Relaxed structures from a DFT study of HI adsorbed on Ni-terminated δ-Ni2Si(100) (axes b < a < c) precovered with 6.7 I per nm²

They can include metastable forms and reference structures, such as a clean host or a free molecule. Learned potentials proposed many of the starting structures, and made any amorphous part.

A slab (HI8Ni48Si24), relaxed in rev-vdW-DF2 with the first 32 atoms held:
81
Lattice="10.2355 0 0 -0.551 10.2207 0 0 0 22.5" pbc="T T F"
Ni 0.311 1.679 6
Ni 7.85 4.234 6
Ni 5.154 6.789 6
Ni 2.457 9.344 6
Ni 4.737 0.949 6.646
Ni 2.041 3.504 6.646
Ni 9.58 6.059 6.646
Ni 6.883 8.614 6.646
Si 9.008 0.055 6.872
Si 6.311 2.61 6.872
Si 3.615 5.165 6.872
Si 0.918 7.72 6.872
Si 2.542 1.332 7.232
Si -0.155 3.887 7.232
Si 7.384 6.443 7.232
Si 4.687 8.998 7.232
Ni 8.507 2.226 7.459
Ni 5.81 4.782 7.459
Ni 3.114 7.337 7.459
Ni 0.417 9.892 7.459
Ni 6.777 0.401 8.104
Ni 4.081 2.956 8.104
Ni 1.384 5.511 8.104
Ni 8.923 8.067 8.104
Ni 0.762 2.154 8.508
Ni 8.3 4.709 8.508
Ni 5.604 7.264 8.508
Ni 2.907 9.819 8.508
Ni 9.268 0.329 9.154
Ni 6.571 2.884 9.154
Ni 3.874 5.439 9.154
Ni 1.178 7.994 9.154
Si 5 1.227 9.311
Si 2.306 3.78 9.31
Si 9.84 6.338 9.297
Si 7.146 8.891 9.31
Si 8.748 2.481 9.741
Si 6.053 5.033 9.745
Si 0.654 10.148 9.745
Si 3.354 7.59 9.751
Ni 2.791 1.595 9.883
Ni 0.096 4.153 9.87
Ni 7.632 6.705 9.883
Ni 4.94 9.264 9.882
Ni 7.236 0.882 10.638
Ni 4.538 3.43 10.629
Ni 1.831 5.981 10.63
Ni 9.369 8.552 10.638
Ni 0.284 1.657 11.063
Ni 7.831 4.21 11.063
Ni 5.14 6.762 11.052
Ni 2.428 9.323 11.052
Ni 4.696 0.906 11.532
Ni 2.004 3.476 11.536
Ni 9.545 6.031 11.517
Ni 6.851 8.567 11.533
Si 8.947 0.002 12.035
Si 6.26 2.546 12.023
Si 3.575 5.111 12.009
Si 0.864 7.672 12.012
Si 2.446 1.239 12.126
Si 9.993 3.806 12.102
Si 7.303 6.347 12.134
Si 4.598 8.896 12.122
Ni 8.452 2.175 12.51
Ni 5.76 4.71 12.487
Ni 3.052 7.268 12.464
Ni 0.346 9.833 12.496
Ni 6.623 0.233 13.023
Ni 3.92 2.796 13.037
Ni 1.21 5.366 13.056
Ni 8.779 7.889 13.06
I 4.887 1.105 14.686
I 2.167 3.635 14.697
I 7.073 8.843 14.736
I 9.744 6.219 14.813
I 3.284 7.503 14.919
I 5.903 5.023 14.957
I 0.634 9.995 14.962
I 8.631 2.365 15.059
H 8.98 4.036 15.096

A slab (HI8Ni48Si24), relaxed in rev-vdW-DF2 with the first 32 atoms held:
81
Lattice="10.2355 0 0 -0.551 10.2207 0 0 0 22.5" pbc="T T F"
Ni 0.311 1.679 6
Ni 7.85 4.234 6
Ni 5.154 6.789 6
Ni 2.457 9.344 6
Ni 4.737 0.949 6.646
Ni 2.041 3.504 6.646
Ni 9.58 6.059 6.646
Ni 6.883 8.614 6.646
Si 9.008 0.055 6.872
Si 6.311 2.61 6.872
Si 3.615 5.165 6.872
Si 0.918 7.72 6.872
Si 2.542 1.332 7.232
Si -0.155 3.887 7.232
Si 7.384 6.443 7.232
Si 4.687 8.998 7.232
Ni 8.507 2.226 7.459
Ni 5.81 4.782 7.459
Ni 3.114 7.337 7.459
Ni 0.417 9.892 7.459
Ni 6.777 0.401 8.104
Ni 4.081 2.956 8.104
Ni 1.384 5.511 8.104
Ni 8.923 8.067 8.104
Ni 0.762 2.154 8.508
Ni 8.3 4.709 8.508
Ni 5.604 7.264 8.508
Ni 2.907 9.819 8.508
Ni 9.268 0.329 9.154
Ni 6.571 2.884 9.154
Ni 3.874 5.439 9.154
Ni 1.178 7.994 9.154
Si 4.992 1.216 9.34
Si 2.302 3.769 9.324
Si 9.83 6.334 9.324
Si 7.136 8.883 9.34
Si 8.743 2.476 9.756
Si 6.046 5.028 9.773
Si 3.345 7.581 9.771
Si 0.65 10.141 9.773
Ni 2.784 1.586 9.924
Ni 0.092 4.147 9.89
Ni 7.625 6.698 9.924
Ni 4.928 9.252 9.926
Ni 7.203 0.85 10.587
Ni 4.527 3.392 10.594
Ni 1.803 5.953 10.596
Ni 9.334 8.535 10.594
Ni 0.353 1.73 11.024
Ni 7.899 4.278 11.024
Ni 5.207 6.85 10.997
Ni 2.515 9.401 10.997
Ni 4.732 0.929 11.599
Ni 2.039 3.479 11.572
Ni 9.555 6.056 11.572
Ni 6.864 8.607 11.599
Si 8.971 0.047 12.023
Si 6.305 2.573 12.023
Si 3.587 5.129 11.968
Si 0.883 7.69 11.968
Si 2.531 1.291 12.25
Si -0.181 3.86 12.164
Si 7.344 6.43 12.25
Ni 8.51 2.23 12.333
Ni 5.777 4.745 12.281
Ni 3.076 7.297 12.278
Si 4.67 8.979 12.26
Ni 0.383 9.857 12.281
Ni 6.765 0.388 13.037
Ni 4.032 2.908 13.036
Ni 1.298 5.421 13.034
Ni 8.878 8.015 13.036
H 8.692 2.423 14.112
I 1.512 0.312 14.636
I 6.42 5.36 14.636
I 3.685 7.94 14.631
I 5.293 1.543 14.805
I 2.533 4.036 14.785
I -0.151 6.579 14.785
I 7.447 9.201 14.804
I 8.966 2.712 15.86

A slab (HI8Ni48Si24), relaxed in rev-vdW-DF2 with the first 32 atoms held:
81
Lattice="10.2355 0 0 -0.551 10.2207 0 0 0 22.5" pbc="T T F"
Ni 0.311 1.679 6
Ni 7.85 4.234 6
Ni 5.154 6.789 6
Ni 2.457 9.344 6
Ni 4.737 0.949 6.646
Ni 2.041 3.504 6.646
Ni 9.58 6.059 6.646
Ni 6.883 8.614 6.646
Si 9.008 0.055 6.872
Si 6.311 2.61 6.872
Si 3.615 5.165 6.872
Si 0.918 7.72 6.872
Si 2.542 1.332 7.232
Si -0.155 3.887 7.232
Si 7.384 6.443 7.232
Si 4.687 8.998 7.232
Ni 8.507 2.226 7.459
Ni 5.81 4.782 7.459
Ni 3.114 7.337 7.459
Ni 0.417 9.892 7.459
Ni 6.777 0.401 8.104
Ni 4.081 2.956 8.104
Ni 1.384 5.511 8.104
Ni 8.923 8.067 8.104
Ni 0.762 2.154 8.508
Ni 8.3 4.709 8.508
Ni 5.604 7.264 8.508
Ni 2.907 9.819 8.508
Ni 9.268 0.329 9.154
Ni 6.571 2.884 9.154
Ni 3.874 5.439 9.154
Ni 1.178 7.994 9.154
Si 4.991 1.215 9.344
Si 2.301 3.769 9.325
Si 9.832 6.332 9.32
Si 7.133 8.884 9.34
Si 8.742 2.475 9.765
Si 6.044 5.031 9.77
Si 3.344 7.579 9.773
Si 0.654 10.139 9.77
Ni 2.788 1.589 9.926
Ni 0.093 4.148 9.898
Ni 7.627 6.702 9.911
Ni 4.921 9.245 9.927
Ni 7.178 0.831 10.57
Ni 4.532 3.403 10.603
Ni 1.81 5.953 10.603
Ni 9.335 8.531 10.592
Ni 0.387 1.733 11.013
Ni 7.894 4.311 11.017
Ni 5.205 6.843 11.004
Ni 2.516 9.402 11.001
Ni 4.726 0.931 11.608
Ni 2.048 3.492 11.576
Ni 9.569 6.057 11.567
Ni 6.856 8.603 11.601
Si 8.972 0.034 11.996
Si 6.294 2.582 12.009
Si 3.597 5.133 11.988
Si 0.886 7.691 11.975
Ni 8.501 2.22 12.183
Si -0.179 3.854 12.182
Si 7.354 6.43 12.228
Si 2.53 1.301 12.258
Ni 5.79 4.756 12.319
Ni 3.076 7.298 12.287
Si 4.668 8.986 12.265
Ni 0.382 9.856 12.276
Ni 6.779 0.404 13.029
Ni 4.037 2.919 13.048
Ni 1.296 5.421 13.047
Ni 8.876 8.009 13.038
I 1.465 0.382 14.629
I 3.695 7.974 14.635
I 6.423 5.321 14.711
I 5.344 1.574 14.814
I 2.543 4.053 14.805
I -0.153 6.586 14.8
I 7.484 9.256 14.803
H 8.046 3.726 15.763
I 9.04 2.818 16.735

A slab (I7Ni48Si24), relaxed in rev-vdW-DF2 with the first 32 atoms held:
79
Lattice="10.2355 0 0 -0.551 10.2207 0 0 0 22.5" pbc="T T F"
Ni 0.311 1.679 6
Ni 7.85 4.234 6
Ni 5.154 6.789 6
Ni 2.457 9.344 6
Ni 4.737 0.949 6.646
Ni 2.041 3.504 6.646
Ni 9.58 6.059 6.646
Ni 6.883 8.614 6.646
Si 9.008 0.055 6.872
Si 6.311 2.61 6.872
Si 3.615 5.165 6.872
Si 0.918 7.72 6.872
Si 2.542 1.332 7.232
Si -0.155 3.887 7.232
Si 7.384 6.443 7.232
Si 4.687 8.998 7.232
Ni 8.507 2.226 7.459
Ni 5.81 4.782 7.459
Ni 3.114 7.337 7.459
Ni 0.417 9.892 7.459
Ni 6.777 0.401 8.104
Ni 4.081 2.956 8.104
Ni 1.384 5.511 8.104
Ni 8.923 8.067 8.104
Ni 0.762 2.154 8.508
Ni 8.3 4.709 8.508
Ni 5.604 7.264 8.508
Ni 2.907 9.819 8.508
Ni 9.268 0.329 9.154
Ni 6.571 2.884 9.154
Ni 3.874 5.439 9.154
Ni 1.178 7.994 9.154
Si 4.996 1.224 9.315
Si 2.303 3.779 9.312
Si 9.84 6.336 9.312
Si 7.144 8.887 9.315
Si 6.05 5.036 9.745
Si 0.658 10.146 9.745
Si 8.74 2.473 9.765
Si 3.349 7.585 9.756
Ni 2.791 1.598 9.892
Ni 0.096 4.152 9.892
Ni 7.636 6.706 9.891
Ni 4.925 9.249 9.883
Ni 7.177 0.823 10.576
Ni 4.546 3.432 10.631
Ni 1.835 5.987 10.631
Ni 9.373 8.557 10.631
Ni 0.357 1.679 11.041
Ni 7.847 4.279 11.041
Ni 5.147 6.772 11.046
Ni 2.44 9.337 11.046
Ni 4.693 0.91 11.543
Ni 2.031 3.494 11.544
Ni 9.57 6.049 11.543
Ni 6.847 8.568 11.543
Si 8.949 0 12.025
Si 6.26 2.548 12.024
Si 3.589 5.128 12.024
Si 0.881 7.692 12.025
Si 4.617 8.924 12.142
Si 2.473 1.259 12.152
Ni 8.466 2.183 12.204
Si 10.02 3.824 12.151
Si 7.314 6.369 12.152
Ni 5.777 4.718 12.472
Ni 3.071 7.292 12.455
Ni 0.355 9.855 12.472
Ni 6.671 0.289 13.005
Ni 3.941 2.824 13.056
Ni 1.264 5.385 13.059
Ni 8.798 7.919 13.056
I 5.012 1.195 14.713
I 2.209 3.687 14.724
I 9.755 6.238 14.725
I 7.114 8.902 14.713
I 1.093 0.025 14.921
I 6.159 4.923 14.921
I 3.334 7.566 14.897
